We ran rev-vdW-DF2 on CH3CHNCH3* on Al/Cu-terminated η2-CuAl(001), Miller indices in the b < c < a setting (remark: this method missed its lab check on binding energies) and found that its harmonic free energy of adsorption at 10 Pa (200 °C) is -0.40 eV, its harmonic free energy of adsorption at 10 Pa (300 °C) is -0.11 eV and its harmonic free energy of adsorption at 10 Pa (400 °C) is 0.17 eV.